Computed values

gas-phase dissociative electron attachment e⁻ + IrMeF2 → IrMeF⁻ (rearranged) + F | r²SCAN-D4//ωB97X-D3(BJ) (remark: not checked against measurements; a ground state's spin is unsure) | thermochemical threshold at 0 K 2.49 eV
the gas-phase dissociative electron attachment e⁻ + SiHF3 → SiF3⁻ + H | r²SCAN-D4//ωB97X-D3(BJ) (remark: not checked against measurements) | thermochemical threshold at 0 K 1.88 eV
e + TiF₄(CO) → CO + TiF₄+ + 2e (dissociative ionization, gas phase) | B2GP-PLYP-D3(BJ)//ωB97X-D3(BJ) (remark: not checked against measurements) | thermochemical threshold at 0 K 14.56 eV
gas-phase ion-pair formation e⁻ + Zn(OMe)2 → Zn(OMe)⁻ + OCH3⁺ (rearranged) + e⁻ | CCSD(T)//ωB97X-D3(BJ) (remark: not checked against measurements) | thermochemical threshold at 0 K 9.16 eV
formation of the PH₃⁺/CoCl₂⁻ ion pair in electron collisions with free CoCl₂(PH₃) molecules | r²SCAN-D4//ωB97X-D3(BJ) (remark: not checked against measurements) | thermochemical threshold at 0 K 7.94 eV
gas-phase ion-pair formation e⁻ + Ir(EtCp)(C2H4)2 → Ir(EtCp)(C2H4)⁻ + C2H4⁺ + e⁻ | ωB97M-V//ωB97X-D3(BJ) (remark: not checked against measurements) | thermochemical threshold at 0 K 11.45 eV
gas-phase dissociative electron attachment e⁻ + CrO2HEt → CrO2Et⁻ (rearranged) + H | PBE0-D3(BJ)//ωB97X-D3(BJ) (remark: not checked against measurements; the double hybrid and the other functionals disagree) | thermochemical threshold at 0 K -0.35 eV
gas-phase dissociative ionization e⁻ + 1,4-C6H4F2 → C6H4F⁺ (SMILES Fc1cc[c]cc1) + F + 2 e⁻, parent molecule: 1,4-difluorobenzene | r²SCAN-D4//ωB97X-D3(BJ) | thermochemical threshold at 0 K 13.90 eV
electron-impact ion-pair formation from gas-phase NiF₂ giving NiF⁺ and F⁻ | PBE0-D3(BJ)//ωB97X-D3(BJ) (remark: not checked against measurements) | thermochemical threshold at 0 K 10.97 eV
TiF₂⁻ + NH₃ channel of dissociative attachment to TiF₂(NH₃) in the gas phase | ωB97M-V//ωB97X-D3(BJ) (remark: not checked against measurements) | thermochemical threshold at 0 K 0.13 eV
electron-impact ion-pair formation from gas-phase RuO₂Cl₂ giving RuOCl₂⁺ and O⁻ | CCSD(T)//ωB97X-D3(BJ) (remark: not checked against measurements; some of this molecule's thresholds have a large triples correction) | thermochemical threshold at 0 K 12.30 eV
the gas-phase dissociative ionization e⁻ + SiHBr3 → SiHBr2 + Br⁺ + 2 e⁻ | r²SCAN-D4//ωB97X-D3(BJ) (remark: not checked against measurements) | thermochemical threshold at 0 K 15.60 eV
AlBr₃⁻ + CO channel of dissociative attachment to AlBr₃(CO) in the gas phase | ωB97M-V//ωB97X-D3(BJ) (remark: not checked against measurements) | thermochemical threshold at 0 K -1.01 eV
gas-phase dissociative ionization e⁻ + MgCp(NHMe) → Mg(NHMe)⁺ + Cp + 2 e⁻ | ωB97M-V//ωB97X-D3(BJ) (remark: not checked against measurements) | thermochemical threshold at 0 K 10.54 eV
gas-phase dissociative electron attachment e⁻ + Rh(acac)2 → Rh(acac)⁻ + acac, acac: acetylacetonato | ωB97M-V//ωB97X-D3(BJ) (remark: not checked against measurements; a ground state's spin is unsure; spin-contaminated) | thermochemical threshold at 0 K 3.40 eV
gas-phase dissociative electron attachment e⁻ + TiCl3(NEtMe) → TiCl3⁻ + NEtMe | B2GP-PLYP-D3(BJ)//ωB97X-D3(BJ) (remark: not checked against measurements) | thermochemical threshold at 0 K 1.41 eV
gas-phase dissociative electron attachment e⁻ + InMe2(NH2) → InMe2⁻ + NH2 | CCSD(T)//ωB97X-D3(BJ) (remark: not checked against measurements) | thermochemical threshold at 0 K 1.99 eV
the gas-phase dissociative ionization e⁻ + Cr(OH) → Cr + OH⁺ + 2 e⁻ | ωB97M-V//ωB97X-D3(BJ) (remark: not checked against measurements) | thermochemical threshold at 0 K 16.62 eV
gas-phase EI fragmentation CoOI + e⁻ → [CoI]⁺ + O + 2e⁻ | PBE0-D3(BJ)//ωB97X-D3(BJ) (remark: not checked against measurements; an electronic state is unsure) | thermochemical threshold at 0 K 12.17 eV
gas-phase dissociative electron attachment e⁻ + c-C4H6F2 → C4H5F2 (SMILES FC1(F)[CH]CC1) + H⁻, parent molecule: 1,1-difluorocyclobutane | PBE0-D3(BJ)//ωB97X-D3(BJ) (remark: not checked against measurements) | thermochemical threshold at 0 K 3.54 eV
gas-phase dissociative ionization e⁻ + ZnMe2(NH3) → ZnMe2⁺ + NH3 + 2 e⁻ | B2GP-PLYP-D3(BJ)//ωB97X-D3(BJ) (remark: not checked against measurements) | thermochemical threshold at 0 K 9.16 eV
electron-impact ion-pair formation from gas-phase OsI₃ giving OsI₂⁺ and I⁻ | CCSD(T)//ωB97X-D3(BJ) (remark: not checked against measurements) | thermochemical threshold at 0 K 7.65 eV
the gas-phase dissociative ionization e⁻ + Mo(NtBu)2Cl2 → Mo(NtBu)Cl2 + NtBu⁺ (rearranged) + 2 e⁻ | r²SCAN-D4//ωB97X-D3(BJ) (remark: not checked against measurements; the double hybrid and the other functionals disagree) | thermochemical threshold at 0 K 10.37 eV
the gas-phase dissociative ionization e⁻ + NbOCl → NbO + Cl⁺ + 2 e⁻ | PBE0-D3(BJ)//ωB97X-D3(BJ) (remark: not checked against measurements) | thermochemical threshold at 0 K 17.38 eV
dissociative electron capture by gaseous CF₂=CH to yield CF₂C and H⁻, parent molecule: 2,2-difluorovinyl radical | CCSD(T)//ωB97X-D3(BJ) (remark: not checked against measurements) | thermochemical threshold at 0 K 3.56 eV
the gas-phase dissociative ionization e⁻ + CH3CF=CH2 → CH3CFCH + H⁺ + 2 e⁻, parent molecule: 2-fluoropropene | B2GP-PLYP-D3(BJ)//ωB97X-D3(BJ) (remark: this method's mean absolute error is over its lab check's limit) | thermochemical threshold at 0 K 18.43 eV
gas-phase EI fragmentation SiHCl₂Br + e⁻ → [SiHClBr]⁺ + Cl + 2e⁻ | r²SCAN-D4//ωB97X-D3(BJ) (remark: not checked against measurements) | thermochemical threshold at 0 K 12.38 eV
e + SeCl(NH₂) → NH₂ + SeCl+ + 2e (dissociative ionization, gas phase) | B2GP-PLYP-D3(BJ)//ωB97X-D3(BJ) (remark: not checked against measurements) | thermochemical threshold at 0 K 11.82 eV
gas-phase ion-pair formation e⁻ + MoCp(allyl)(CO)2 → MoCp(allyl)(CO)⁻ + CO⁺ + e⁻ | r²SCAN-D4//ωB97X-D3(BJ) (remark: not checked against measurements) | thermochemical threshold at 0 K 14.76 eV
dissociative electron capture by PdBr yielding Pd⁻ + Br in the gas phase | B2GP-PLYP-D3(BJ)//ωB97X-D3(BJ) (remark: not checked against measurements; includes a large, rough spin-orbit shift) | thermochemical threshold at 0 K 1.88 eV
the gas-phase dissociative ionization e⁻ + Mo(C6H6)(CO)2 → Mo(C6H6)(CO)⁺ + CO + 2 e⁻ | B2GP-PLYP-D3(BJ)//ωB97X-D3(BJ) (remark: not checked against measurements) | thermochemical threshold at 0 K 8.80 eV
dissociative electron attachment to gas-phase MoCl₄Br yielding MoCl₃Br⁻ + Cl | ωB97M-V//ωB97X-D3(BJ) (remark: not checked against measurements; far from the other functionals) | thermochemical threshold at 0 K -1.27 eV